{"compound": "ordered NaMg0.5Hg0.5", "space_group": "P63/mmc, hexagonal", "method": "vdW-DF-cx", "lowest optical phonon at the zone centre (negative if imaginary) [cm⁻¹]": 16.19}
{"compound": "ordered CuIn0.5Ga0.5Te2", "space_group": "I-4, tetragonal", "method": "PBEsol", "volume [Å³ per atom]": 28.1}
{"compound": "TiSiC2", "space_group": "P3m1, trigonal", "system": "ordered, space group P3m1, 12% unlike pairs", "method": "PBEsol", "remark": "doubtful: it includes the strain energy of another functional's geometry", "energy relative to the P3m1 order with 25% unlike pairs [meV/atom]": -17.58}
{"compound": "Ta5Nb", "space_group": "Pmmm, orthorhombic", "method": "LDA", "formation energy [eV per atom]": 0.18}
{"compound": "NbCo2Ga", "space_group": "P4/mmm", "method": "PBE", "formation energy [eV per atom]": -0.19}
{"compound": "Ca3GeS", "space_group": "Imma", "system": "-3% uniaxial strain along [010]", "method": "r2SCAN", "volume [Å³ per atom]": 27.9}
{"compound": "Sr4AsNbO8", "space_group": "C2/m, monoclinic", "method": "SevenNet-l3i5 (machine-learned potential)", "volume [Å³ per atom]": 15.2}
{"compound": "H2TiWO6", "space_group": "R3, rhombohedral", "method": "PET-OMAD-S (machine-learned potential)", "remark": "without LO-TO splitting", "highest zone-center phonon frequency [cm⁻¹]": 1312}
{"compound": "Nb2Se5", "space_group": "I4/mmm", "system": "at 2 GPa", "method": "AM05", "density of states within about 0.2 eV of the Fermi level [states/eV per atom]": 0.493}
{"compound": "ordered Hg0.5Zn0.5Se", "space_group": "P3m1, trigonal", "system": "+0.8% (10-10) biaxial strain", "method": "LDA", "volume [Å³ per atom]": 25.0}
{"compound": "2H-SiC", "space_group": "P63mc", "system": "started as wurtzite", "method": "LDA", "shear modulus (Hill average) [GPa]": 189.7, "Young's modulus (Hill average) [GPa]": 445.6, "elastic constant C11 [GPa]": 517.4, "elastic constant C12 [GPa]": 113.7, "elastic constant C13 [GPa]": 58.13, "experimental value": "SiC (α, P63mc): shear modulus = 177 GPa (ceramic, sintered), Young's modulus = 400 GPa (ceramic, sintered)"}
{"compound": "Ca2LaTaN4", "space_group": "I-4m2, tetragonal", "method": "PBEsol", "volume [Å³ per atom]": 14.0}